Calculated properties

formula  system  functional  remark  O K-edge XANES onset shift (same atom, with defect minus without) [eV]  change in oxygen K-edge X-ray absorption centroid energy from that of the same atom without the defect [eV]
a-In-Zn-O (cation ratio In:Zn = 2:1)  O atom (of a hydroxyl; neighbours In at 2.19 Å (which has 6 O), In at 2.23 Å (5 O), In at 2.23 Å (5 O); H at 0.986 Å; 0.99 Å from the defect) at interstitial H (charge +1; as a hydroxyl; nearest metals Zn at 2.3 Å, In at 2.6 Å, In at 2.7 Å, In at 2.7 Å and In at 2.8 Å)  LAK with a full core hole on r2SCAN geometries  such values missed their lab check; a learned potential made the glass; the structure isn't a minimum in HSE06  1.85  1.04